DFT results

Crystal  Symmetry  Case  Functional  Remark  Highest power factor over relaxation time (300 K) [×10¹⁰ W/(m K² s)]  Highest power factor over relaxation time (600 K) [×10¹⁰ W/(m K² s)]  Highest power factor over relaxation time (900 K) [×10¹⁰ W/(m K² s)]
GaSnF5  C2/c  electrons  r2SCAN with spin–orbit coupling  -  9.0  27  49
C7H4N3OTl  P-1  holes  r2SCAN with spin–orbit coupling  The holes are so heavy that they may hop rather than move in bands, which the calculation assumes  3.4  4.1  4.2
κ-Ga2O3  Pna21  electrons  HSE06 with spin–orbit coupling  -  2.1  6.0  11
Hf2ZrNiPd3As4  Pm  n-type carriers  HSE06 with spin–orbit coupling  -  1.0  3.5  5.4